We ran r2SCAN meta-GGA on the (21-31) surface of Pd5Pb in P6/mmm (remark: perhaps lowered by a distortion) and found that its surface energy γ is 0.90 J m-2.

When the (10-11) face of Ge2La in P6/mmm, no. 191 is calculated with r2SCAN+rVV10, the surface energy γ is 0.71 J m-2.

When the (001) surface of In27Bi25O in P1 is calculated with r2SCAN+rVV10, the surface energy γ is 0.31 J m-2.

When Ac2AsBa2LaS4 in I4/mmm, no. 139 is calculated with r2SCAN meta-GGA, the mass per unit volume is 5.86 g cm⁻³, the energy relative to competing phases is 19 meV per atom, the E_coh per atom is 5.24 eV/atom and the density of states at the Fermi energy is 0.32 per eV per atom.

We ran r2SCAN meta-GGA on CsF6V in R-3, no. 148 and found that its self-trapping energy of the hole polaron is 1.78 eV, its position of the hole polaron level relative to the valence band edge is 3.75 eV and its hole polaron migration barrier is 0.33 eV.

We ran the study of a defect (r2SCAN+rVV10, against HSE06's band edges) on P on S's site in CsYCdS3 in Cmcm and found that its ΔHf of the defect at EF = E_VBM + Eg/2 in its most favorable growth limit is 1.36 eV.

When CoGa2 in Fddd, no. 70 is calculated with r2SCAN+rVV10, the incompressibility is 142 GPa.

When the (110) face of AgAlO4Zn2 in Pmn21, no. 31 is calculated with r2SCAN meta-GGA, the surface energy γ is 0.83 J m-2.